Computed values

With PBEsol, we obtain for copper aluminum ditelluride (I$\bar{4}$2d) (+2.4% uniaxial strain parallel to [110]) a total energy per atom referenced to zero strain of 3.093 meV atom⁻¹ and an axial stress under uniaxial loading (tensile positive) of 1.522 GPa. Calculations on V2TaMoP4 (P-6m2, no. 187) ((0001) plane strained biaxially by -3%) with PET-MAD-S 1.6 (machine-learned potential) yield a total energy per atom referenced to zero strain of 27.01 meV atom⁻¹ and a mean biaxial stress (tension positive) of -10.94 GPa. With MACE-MPA-0 (machine-learned potential), we obtain for HfMoN$_{2}$ (P$\bar{6}$) (+3% strain along the [0001] axis, no transverse cell relaxation) a total energy per atom referenced to zero strain of 10.62 meV atom⁻¹ and an axial stress under uniaxial loading (tensile positive) of 9.290 GPa. Calculations on ScBi$_{2}$AlO$_{6}$ (R3) (biaxially strained by +1% in the (0001) plane) with SevenNet-l3i5 (machine-learned potential) yield a total energy per atom referenced to zero strain of 2.393 meV atom⁻¹ and a mean biaxial stress (tension positive) of 2.930 GPa. With PET-OMat-S (machine-learned potential), we obtain for Co$_{2}$NiSi$_{6}$ (I4/mmm) (biaxially strained by +1% in the (100) plane) a total energy per atom referenced to zero strain of 1.838 meV atom⁻¹ and a mean biaxial stress (tension positive) of 2.215 GPa. With r2SCAN, we obtain for LaNbO4 (I41/a) (+0.5% biaxial strain in the (001) plane) a total energy per atom referenced to zero strain of 0.551 meV atom⁻¹ and a mean biaxial stress (tension positive) of 1.234 GPa. With PET-MAD-S 1.6 (machine-learned potential), we obtain for CsKNO$_{8}$I (I$\bar{4}$m2) (+1.2% uniaxial strain parallel to [110]) a total energy per atom referenced to zero strain of 0.190 meV atom⁻¹ and an axial stress under uniaxial loading (tensile positive) of 0.239 GPa. With MACE-MPA-0 (machine-learned potential), we obtain for HfTiSi$_{2}$ (P2$_{1}$/m) (biaxially strained by +3% in the (100) plane) a total energy per atom referenced to zero strain of 28.40 meV atom⁻¹ and a mean biaxial stress (tension positive) of 8.830 GPa. With GFN1-xTB (tight binding), we obtain for Ge$_{3}$Si (P3m1) (-1.2% uniaxial strain parallel to [1$\bar{1}$00]) a total energy per atom referenced to zero strain of 1.128 meV atom⁻¹ and an axial stress under uniaxial loading (tensile positive) of -1.255 GPa. With MACE-MPA-0 (machine-learned potential), we obtain for Ba$_{3}$Ti$_{2}$SnO$_{9}$ (Cmmm) ((001) in-plane biaxial strain of -3%, no out-of-plane cell relaxation) a total energy per atom referenced to zero strain of 31.39 meV atom⁻¹ and a mean biaxial stress (tension positive) of -13.56 GPa. With MACE-MPA-0 (machine-learned potential), we obtain for MnFe2Pd4Ni5 (Pmm2) (+2.4% biaxial strain in the (100) plane) a total energy per atom referenced to zero strain of 9.861 meV atom⁻¹ and a mean biaxial stress (tension positive) of 4.826 GPa. Calculations on NbFeCoSi (F$\bar{4}$3m) (+3% strain along the [110] axis, no transverse cell relaxation) with PBEsol (remark: doubtful) yield a total energy per atom referenced to zero strain of 11.03 meV atom⁻¹. With PBE, we obtain for magnesite (MgCO3) (R-3c) (+3% biaxial strain in the (0001) plane, other dimensions held) a total energy per atom referenced to zero strain of 14.52 meV atom⁻¹ and a mean biaxial stress (tension positive) of 8.028 GPa. Calculations on SnSiO4 (Cmmm) (-1.5% biaxial strain in the (001) plane) with PBEsol yield a total energy per atom referenced to zero strain of 6.321 meV atom⁻¹ and a mean biaxial stress (tension positive) of -6.651 GPa. With PET-OMat-S (machine-learned potential), we obtain for SnZn$_{3}$Hf$_{4}$O$_{12}$ (Im$\bar{3}$) (+1.6% uniaxial strain parallel to [110]) a total energy per atom referenced to zero strain of 1.856 meV atom⁻¹ and an axial stress under uniaxial loading (tensile positive) of 3.053 GPa. Calculations on TiNbMoSi6 (P2) (+1.2% biaxial strain in the (001) plane) with PET-OMAD-S (machine-learned potential) yield a total energy per atom referenced to zero strain of 4.669 meV atom⁻¹ and a mean biaxial stress (tension positive) of 4.436 GPa. With EAM (force field), we obtain for hexagonal Mg$_{2}$Ni (P6$_{2}$22) (biaxially strained by -2.4% in the (10$\bar{1}$0) plane) a total energy per atom referenced to zero strain of 5.598 meV atom⁻¹ and a mean biaxial stress (tension positive) of -2.030 GPa. With Buckingham (force field), we obtain for TiO2(B) (C2/m) (-2% uniaxial strain along [010]) a total energy per atom referenced to zero strain of 4.602 meV atom⁻¹ and an axial stress under uniaxial loading (tensile positive) of -6.229 GPa. With PET-OMat-S (machine-learned potential), we obtain for RuCo4Ni2 (Cm) (-1.6% biaxial strain in the (010) plane) a total energy per atom referenced to zero strain of 6.598 meV atom⁻¹ and a mean biaxial stress (tension positive) of -5.828 GPa. With MACE-MPA-0+D3(BJ) (machine-learned potential), we obtain for lithium indium oxide (I4$_{1}$/amd) (biaxially strained by -3% in the (001) plane) a total energy per atom referenced to zero strain of 17.30 meV atom⁻¹ and a mean biaxial stress (tension positive) of -8.689 GPa. With SevenNet-0 (machine-learned potential), we obtain for C40 chromium disilicide (+3% strain along the [0001] axis, no transverse cell relaxation) a total energy per atom referenced to zero strain of 8.288 meV atom⁻¹ and an axial stress under uniaxial loading (tensile positive) of 6.952 GPa. Calculations on Cd$_{3}$Zn$_{5}$S$_{8}$ (P3m1) (+3% uniaxial strain parallel to [1$\bar{1}$00]) with PBEsol yield a total energy per atom referenced to zero strain of 3.918 meV atom⁻¹ and an axial stress under uniaxial loading (tensile positive) of 2.123 GPa. Calculations on NaMnP (P4/nmm) (biaxially strained by -1% in the (100) plane) with SevenNet-0 (machine-learned potential) yield a total energy per atom referenced to zero strain of 0.865 meV atom⁻¹ and a mean biaxial stress (tension positive) of -0.840 GPa. With GFN1-xTB (tight binding), we obtain for SnGe (F$\bar{4}$3m) (biaxially strained by -1.5% in the (001) plane) a total energy per atom referenced to zero strain of 2.791 meV atom⁻¹ and a mean biaxial stress (tension positive) of -1.075 GPa. Calculations on Al2NP (R3m) (-0.5% uniaxial strain along [1-100]) with LDA yield a total energy per atom referenced to zero strain of 0.123 meV atom⁻¹ and an axial stress under uniaxial loading (tensile positive) of -0.520 GPa. With PET-OMat-S (machine-learned potential), we obtain for HfW$_{2}$Ti$_{5}$C$_{8}$ (C2/m) (strained +2.25% in shear between [010] and [001]) a total energy per atom referenced to zero strain of 3.117 meV atom⁻¹ and a shearing stress of 4.191 GPa. Calculations on SiGe$_{3}$C$_{4}$ (P$\bar{4}$3m) (biaxially strained by -1.5% in the (111) plane) with PBEsol yield a total energy per atom referenced to zero strain of 8.651 meV atom⁻¹ and a mean biaxial stress (tension positive) of -8.160 GPa. With CHGNet 0.3.0 (machine-learned potential), we obtain for Pt$_{5}$NiSi$_{3}$ (Amm2) (biaxially strained by -1% in the (001) plane) (remark: doubtful: it relaxed to a cell whose proportions differ from the given one's by over 8%) a total energy per atom referenced to zero strain of 1.614 meV atom⁻¹ and a mean biaxial stress (tension positive) of -1.695 GPa. Calculations on Si$_{4}$GeC$_{3}$ (P$\bar{4}$3m) (+2% uniaxial strain parallel to [111]) with PW91 yield a total energy per atom referenced to zero strain of 4.931 meV atom⁻¹ and an axial stress under uniaxial loading (tensile positive) of 6.005 GPa. Calculations on W$_{6}$MoN$_{7}$ (Cm) (+0.5% uniaxial strain parallel to [010]) with SevenNet-l3i5 (machine-learned potential) yield a total energy per atom referenced to zero strain of 0.241 meV atom⁻¹ and an axial stress under uniaxial loading (tensile positive) of 1.489 GPa. With rev-vdW-DF2, we obtain for Mo2SSe2Te (Pm) (-3% uniaxial strain along [010], other dimensions held) a total energy per atom referenced to zero strain of 11.30 meV atom⁻¹ and an axial stress under uniaxial loading (tensile positive) of -5.806 GPa. Calculations on Mg2GeSiO6 (Cc) (-1.2% biaxial strain in the (010) plane) with PBEsol yield a total energy per atom referenced to zero strain of 2.473 meV atom⁻¹ and a mean biaxial stress (tension positive) of -2.878 GPa.